Simulation summary

compound & case & theory & remark & result \\
\hline
silicon nitride wet-etch step in which water, aided by HF, cleaves the Si-N bond of the model cluster SiF3-N(SiH3)2 in aqueous solution & explicit solvation by 3 further H2O, 1 mol dm⁻³ etchant, by an associative mechanism & PBE0-D3(BJ)/SMD//B3LYP-D4 & this method missed its lab check; in ωB97M-V/SMD it lies below a neighboring minimum, so is no barrier from that side & Gibbs energy of the fourth transition state relative to the separated reactants (H transfer, 25 °C) -13.4 kJ/mol \\
aqueous-phase Si–O bond scission in the SiO2 cluster model SiF3-OSiH3 by HO2⁻ without O–O cleavage in the anion & explicit solvation by 3 further H2O, 1 mol dm⁻³ etchant, by an associative mechanism & PBE0-D3(BJ)/SMD//B3LYP-D4 & this method missed its lab check & Gibbs energy of the fourth transition state relative to the separated reactants (3 H transfers, 25 °C) -6.4 kJ/mol; Gibbs energy of the fourth intermediate relative to the separated reactants (adduct, 25 °C) -16.7 kJ/mol; Gibbs energy of the product complex relative to the separated reactants (25 °C) -41.7 kJ/mol \\
wet-etch step in which aqueous OH⁻ breaks the Si-O bond of the SiO2 cluster model SiF3-OSi(OH)2F & explicit solvation by 3 further H2O, 1 mol dm⁻³ etchant, by an associative mechanism & LC-ωPBE-D3(BJ)/SMD//B3LYP-D4 & this method missed its lab check & Gibbs energy of the fourth transition state relative to the separated reactants (Si-O breaks and 3 H transfers, 25 °C) -28.2 kJ/mol; Gibbs energy of the product complex relative to the separated reactants (25 °C) -85.8 kJ/mol \\
F⁻-mediated hydrolysis of the Si–O linkage in the SiO2 model compound Si(OSiH3)2(OH)-OSiH3 under aqueous conditions & explicit solvation by 3 further H2O, 1 mol dm⁻³ etchant, by an associative mechanism & ωB97M-V/C-PCM//B3LYP-D4 & this method missed its lab check & Gibbs energy of the fourth transition state relative to the separated reactants (Si-O breaks, 25 °C) 62.6 kJ/mol; Gibbs energy of the product complex relative to the separated reactants (25 °C) 17.8 kJ/mol \\
Si–O bond cleavage in SiF3-OSiH3 (a cluster model of SiO2) by NH3 in aqueous solution & explicit solvation by 3 further H2O, 1 mol dm⁻³ etchant, by an associative mechanism & PBE0-D3(BJ)/SMD//B3LYP-D4 & this method missed its lab check & Gibbs energy of the fourth transition state relative to the separated reactants (Si-O breaks, 25 °C) 26.0 kJ/mol; Gibbs energy of the product complex relative to the separated reactants (25 °C) 4.6 kJ/mol \\
the aqueous cleavage of the Si-O bond of Si(OSiH3)2Cl-OSiH3 (a cluster model of SiO2) by water & 3 further explicit waters, in pure water, associative path & LC-ωPBE-D3(BJ)/SMD//B3LYP-D4 & this method missed its lab check & Gibbs energy of the fourth transition state relative to the separated reactants (Si-O breaks, 25 °C) 59.6 kJ/mol; Gibbs energy of the product complex relative to the separated reactants (25 °C) 27.5 kJ/mol \\
hydrolysis of the Si–N bond in the silicon nitride cluster model Si(NH2)F2-NHSiH3 by water in aqueous solution & extra explicit H2O: 3, medium: pure water, mechanism: associative & r2SCAN-D4/SMD//B3LYP-D4 & this method missed its lab check & Gibbs energy of the fourth transition state relative to the separated reactants (Si-O forms, 25 °C) 5.3 kJ/mol; Gibbs energy of the fourth intermediate relative to the separated reactants (adduct, 25 °C) -5.0 kJ/mol; Gibbs energy of the fifth transition state relative to the separated reactants (2 H transfers, 25 °C) 3.7 kJ/mol; Gibbs energy of the fifth intermediate relative to the separated reactants (adduct, 25 °C) -49.5 kJ/mol; Gibbs energy of the sixth transition state relative to the separated reactants (Si-N breaks, 25 °C) -28.7 kJ/mol; Gibbs energy of the product complex relative to the separated reactants (25 °C) -64.9 kJ/mol \\
hydrolysis of the Si–N bond in the silicon nitride cluster model Si(NH2)(OH)2-NH2 by water in aqueous solution & extra explicit H2O: 3, medium: pure water, mechanism: associative & PBE0-D3(BJ)/SMD//B3LYP-D4 & this method missed its lab check & Gibbs energy of the fourth transition state relative to the separated reactants (Si-N breaks, 25 °C) 0.2 kJ/mol; Gibbs energy of the product complex relative to the separated reactants (25 °C) -45.2 kJ/mol \\
the aqueous cleavage of the Si-O bond of SiF3-OSiH3 (a cluster model of SiO2) by F⁻ with NH4⁺ & 3 further explicit waters, etchant at 1 mol/L, its parts already together, associative path & r2SCAN-D4/SMD//B3LYP-D4 & this method missed its lab check & Gibbs energy of the fourth transition state relative to the separated reactants (Si-O breaks, 25 °C) -3.0 kJ/mol; Gibbs energy of the product complex relative to the separated reactants (25 °C) -19.9 kJ/mol \\
the aqueous oxidation of the Si-Si bond of Si(SiH3)F2-SiH3 (a cluster model of silicon) by HO2⁻ & 3 further explicit waters, etchant at 1 mol/L, multistep oxidation & ωB97M-V/SMD//B3LYP-D4 & this method missed its lab check & Gibbs energy of the fourth transition state relative to the separated reactants (Si-O forms, Si-Si breaks, O-O breaks and H transfer, 25 °C) -18.5 kJ/mol; Gibbs energy of the product complex relative to the separated reactants (25 °C) -597.1 kJ/mol \\
Si–O bond scission in SiF3-OSi(OSiH3)3, a molecular model of SiO2, via acidic hydrolysis with H3O⁺ in water & explicit solvation by 3 further H2O, 1 mol dm⁻³ etchant, by an associative mechanism & ωB97M-V/SMD//B3LYP-D4 & this method missed its lab check; probably too high, as the hydronium must stay beside the bond & Gibbs energy of the fourth transition state relative to the separated reactants (Si-O breaks, 25 °C) 64.0 kJ/mol; Gibbs energy of the product complex relative to the separated reactants (25 °C) 53.6 kJ/mol \\
the aqueous cleavage of the Si-Ge bond of Si(OSiH3)3-GeH3 (a cluster model of SiGe under its native oxide) by F⁻ & 3 further explicit waters, etchant at 1 mol/L, associative path & PBE0-D3(BJ)/SMD//B3LYP-D4 & this method missed its lab check & Gibbs energy of the fourth transition state relative to the separated reactants (H transfer, 25 °C) 47.3 kJ/mol; Gibbs energy of the product complex relative to the separated reactants (25 °C) -47.8 kJ/mol \\
the aqueous cleavage of the Si-N bond of Si(NH2)3-N(CH3)SiH3 (a cluster model of SiCN) by HF & 3 further explicit waters, etchant at 1 mol/L, associative path & ωB97M-V/C-PCM//B3LYP-D4 & this method missed its lab check & Gibbs energy of the fourth transition state relative to the separated reactants (Si-N breaks, 25 °C) -1.4 kJ/mol; Gibbs energy of the product complex relative to the separated reactants (25 °C) -74.8 kJ/mol \\
silicon nitride wet-etch step in which water, aided by H3PO4, cleaves the Si-N bond of the model cluster Si(NH2)2F-N(SiH3)2 in aqueous solution & explicit solvation by 3 further H2O, 1 mol dm⁻³ etchant, by an associative mechanism & PBE0-D3(BJ)/SMD//B3LYP-D4 & this method missed its lab check & Gibbs energy of the fourth transition state relative to the separated reactants (Si-O forms, 25 °C) -26.5 kJ/mol; Gibbs energy of the fourth intermediate relative to the separated reactants (adduct, 25 °C) -43.9 kJ/mol; Gibbs energy of the fifth intermediate relative to the separated reactants (adduct, 25 °C) -50.7 kJ/mol; Gibbs energy of the sixth transition state relative to the separated reactants (H transfer, 25 °C) -26.7 kJ/mol; Gibbs energy of the sixth intermediate relative to the separated reactants (adduct, 25 °C) -44.6 kJ/mol; Gibbs energy of the seventh transition state relative to the separated reactants (Si-N breaks, 25 °C) -26.9 kJ/mol \\
aqueous reaction Si(OH)3-NHSiF3 + HF + H3O⁺ (Si–N cleavage, silicon nitride cluster model) & reactants plus 3 explicit H2O, preformed etchant complex conc. 1 M, associative mechanism & ωB97M-V/C-PCM//B3LYP-D4 & this method missed its lab check & Gibbs energy of the fourth transition state relative to the separated reactants (Si-N breaks and H transfer, 25 °C) 14.6 kJ/mol; Gibbs energy of the product complex relative to the separated reactants (25 °C) -28.7 kJ/mol \\
aqueous reaction Si(NH2)3-NHSiH3 + HF + H3O⁺ (Si–N cleavage, silicon nitride cluster model) & reactants plus 3 explicit H2O, preformed etchant complex conc. 1 M, associative mechanism & PBE0-D3(BJ)/SMD//B3LYP-D4 & this method missed its lab check; in ωB97M-V/SMD it lies below a neighboring minimum, so is no barrier from that side & Gibbs energy of the fourth transition state relative to the separated reactants (H transfer, 25 °C) -116.9 kJ/mol \\
H3PO4-aided Si-O hydrolysis step in aqueous etching of Ga silicate (cluster model Si(OH)3-OGa(OH)2(H2O)) & explicit solvation by 3 further H2O, 1 mol dm⁻³ etchant, by an associative mechanism & PBE0-D3(BJ)/SMD//B3LYP-D4 & this method missed its lab check; includes the metal's uptake of water; the metal may hold too few waters; forms with a further bridge, which can be much lower, were left out & Gibbs energy of the fourth transition state relative to the separated reactants (Si-O breaks, 25 °C) 48.6 kJ/mol; Gibbs energy of the product complex relative to the separated reactants (25 °C) -15.3 kJ/mol \\
wet-etch step in which aqueous OH⁻ breaks the Si-N bond of the SiCN cluster model Si(NH2)3-N(CH3)SiH3 & explicit solvation by 3 further H2O, 1 mol dm⁻³ etchant, by an associative mechanism & r2SCAN-D4/SMD//B3LYP-D4 & this method missed its lab check & Gibbs energy of the fourth transition state relative to the separated reactants (Si-N breaks and 2 H transfers, 25 °C) 49.3 kJ/mol; Gibbs energy of the product complex relative to the separated reactants (25 °C) -34.5 kJ/mol \\
aqueous reaction SiF3-OB(OH)3⁻ + H3PO4 (Si–O cleavage, cluster model of borosilicate glass) & explicit solvation by 3 further H2O, 1 mol dm⁻³ etchant, by an associative mechanism & ωB97M-V/C-PCM//B3LYP-D4 & this method missed its lab check; in ωB97M-V/SMD it lies below a neighboring minimum, so is no barrier from that side & Gibbs energy of the fourth transition state relative to the separated reactants (2 H transfers, 25 °C) -1.0 kJ/mol \\
SiF3-OSi(NH2)3 + HF2⁻ reaction in water (Si–O cleavage, silicon oxynitride cluster model) & explicit solvation by 3 further H2O, 1 mol dm⁻³ etchant, by an associative mechanism & ωB97M-V/C-PCM//B3LYP-D4 & this method missed its lab check & Gibbs energy of the fourth transition state relative to the separated reactants (Si-O breaks, 25 °C) -13.3 kJ/mol; Gibbs energy of the fourth intermediate relative to the separated reactants (adduct, 25 °C) -27.0 kJ/mol; Gibbs energy of the fifth transition state relative to the separated reactants (Si-F forms, 25 °C) -9.7 kJ/mol; Gibbs energy of the fifth intermediate relative to the separated reactants (adduct, 25 °C) -65.2 kJ/mol; Gibbs energy of the sixth transition state relative to the separated reactants (4 H transfers, 25 °C) -9.6 kJ/mol; Gibbs energy of the sixth intermediate relative to the separated reactants (adduct, 25 °C) -36.9 kJ/mol \\
acid-hydrolytic rupture of the Si–N linkage of Si(NHSiH3)(OH)2-NHSiH3 (a molecular model of silicon nitride) by H3O⁺ in aqueous media & explicit solvation by 3 further H2O, 1 mol dm⁻³ etchant, by an associative mechanism & ωB97M-V/SMD//B3LYP-D4 & this method missed its lab check; no saddle was found, so a constrained structure stands in for it & Gibbs energy of the fourth transition state relative to the separated reactants (Si-N breaks, 25 °C) 11.8 kJ/mol \\
aqueous Si(OH)3-OSi(OH)3 + HF + H3O⁺ reaction (Si–O cleavage, SiO2 cluster model) & reactants plus 3 explicit H2O, preformed etchant complex conc. 1 M, associative mechanism & ωB97M-V/C-PCM//B3LYP-D4 & this method missed its lab check; in ωB97M-V/SMD it lies below a neighboring minimum, so is no barrier from that side & Gibbs energy of the fourth transition state relative to the separated reactants (Si-O breaks, 25 °C) 31.1 kJ/mol \\
the aqueous cleavage of the Si-N bond of Si(NH2)3-N(CH3)SiH3 (a cluster model of SiCN) by HF with H3O⁺ & 3 further explicit waters, etchant at 1 mol/L, its parts already together, associative path & ωB97M-V/SMD//B3LYP-D4 & this method missed its lab check; in ωB97M-V/SMD it lies below a neighboring minimum, so is no barrier from that side & Gibbs energy of the fourth transition state relative to the separated reactants (H transfer, 25 °C) -124.4 kJ/mol \\
the aqueous cleavage of the Si-Si bond of SiH2-SiH2 in the ring SiH2(SiH2)3 (a cluster model of amorphous silicon) by F⁻ & 3 further explicit waters, etchant at 1 mol/L, associative path & PBE0-D3(BJ)/SMD//B3LYP-D4 & this method missed its lab check & Gibbs energy of the fourth transition state relative to the separated reactants (H transfer, 25 °C) 54.5 kJ/mol; Gibbs energy of the product complex relative to the separated reactants (25 °C) -53.5 kJ/mol \\
splitting of NbO(OH)2-ONbO(OH)2 (Nb2O5 model cluster) at the Nb–O bond by H2O2 (its O–O bond remaining unbroken) under aqueous conditions & 3 additional explicit waters, etchant concentration 1 mol/L, via initial coordination of the entering group to the metal & LC-ωPBE-D3(BJ)/SMD//B3LYP-D4 & this method missed its lab check; no saddle was found, so a constrained structure stands in for it; includes the metal's uptake of water; the metal may hold too few waters; forms with a further bridge, which can be much lower, were left out & Gibbs energy of the fourth transition state relative to the separated reactants (Nb-O breaks, 25 °C) -7.0 kJ/mol \\
aqueous cleavage of the Sn-O bond of Sn(OH)3-OSn(OH)3 (a cluster model of SnO2) by oxalic acid & 3 additional explicit waters, etchant concentration 1 mol/L, via initial coordination of the entering group to the metal & LC-ωPBE-D3(BJ)/SMD//B3LYP-D4 & this method missed its lab check; no saddle was found, so a constrained structure stands in for it; includes the metal's uptake of water; the metal may hold too few waters; forms with a further bridge, which can be much lower, were left out & Gibbs energy of the fourth transition state relative to the separated reactants (Sn-O breaks, 25 °C) -93.7 kJ/mol \\
silicon nitride wet-etch step in which water, aided by H2SO4, cleaves the Si-N bond of the model cluster Si(NHSiH3)2F-NHSiH3 in aqueous solution & reactants plus 3 explicit H2O, preformed etchant complex conc. 1 M, associative mechanism & ωB97M-V/C-PCM//B3LYP-D4 & this method missed its lab check & Gibbs energy of the fourth transition state relative to the separated reactants (2 H transfers, 25 °C) 47.4 kJ/mol; Gibbs energy of the fourth intermediate relative to the separated reactants (adduct, 25 °C) 6.4 kJ/mol; Gibbs energy of the fifth intermediate relative to the separated reactants (adduct, 25 °C) -5.4 kJ/mol; Gibbs energy of the fifth transition state relative to the separated reactants (Si-O breaks, 25 °C) 32.0 kJ/mol; Gibbs energy of the sixth intermediate relative to the separated reactants (adduct, 25 °C) 16.8 kJ/mol; Gibbs energy of the seventh intermediate relative to the separated reactants (adduct, 25 °C) -11.7 kJ/mol \\
the aqueous cleavage of the Si-O bond of SiF3-OSiH3 (a cluster model of SiO2) by H2PO4⁻ & 3 further explicit waters, etchant at 1 mol/L, associative path & PBE0-D3(BJ)/SMD//B3LYP-D4 & this method missed its lab check; in ωB97M-V/SMD it lies below a neighboring minimum, so is no barrier from that side & Gibbs energy of the fourth transition state relative to the separated reactants (H transfer, 25 °C) 2.4 kJ/mol \\
the aqueous cleavage of the Si-N bond of SiF3-NHSiH3 (a cluster model of silicon nitride) by water (helped by H3PO4) & 3 further explicit waters, etchant at 1 mol/L, associative path & DLPNO-CCSD(T)/CBS//B3LYP-D4 plus ωB97M-V/SMD solvation & this method missed its lab check; in ωB97M-V/SMD it lies below a neighboring minimum, so is no barrier from that side & Gibbs energy of the fourth transition state relative to the separated reactants (H transfer, 25 °C) -14.2 kJ/mol \\
Si–O bond cleavage in SiF3-OSi(OH)3 (a cluster model of SiO2) by HF in aqueous solution & explicit solvation by 3 further H2O, 1 mol dm⁻³ etchant, by an associative mechanism & DLPNO-CCSD(T)/CBS//B3LYP-D4 plus ωB97M-V/SMD solvation & this method missed its lab check & Gibbs energy of the fourth transition state relative to the separated reactants (Si-O breaks, 25 °C) 24.2 kJ/mol; Gibbs energy of the product complex relative to the separated reactants (25 °C) 16.6 kJ/mol \\
reaction in which HF2⁻, accompanied by NH4⁺, splits the Si–N bond of the silicon nitride model fragment SiF3-NHSiH3 in an aqueous medium & reactants plus 3 explicit H2O, preformed etchant complex conc. 1 M, associative mechanism & PBE0-D3(BJ)/SMD//B3LYP-D4 & this method missed its lab check; no saddle was found, so a constrained structure stands in for it & Gibbs energy of the fourth transition state relative to the separated reactants (Si-N breaks, 25 °C) -37.8 kJ/mol \\
Si–O bond scission by F⁻(aq) in the SiF3–OB(OH)2 cluster model of borosilicate glass & explicit solvation by 3 further H2O, 1 mol dm⁻³ etchant, by an associative mechanism & PBE0-D3(BJ)/SMD//B3LYP-D4 & this method missed its lab check & Gibbs energy of the fourth transition state relative to the separated reactants (Si-O breaks, 25 °C) -13.0 kJ/mol; Gibbs energy of the product complex relative to the separated reactants (25 °C) -39.1 kJ/mol \\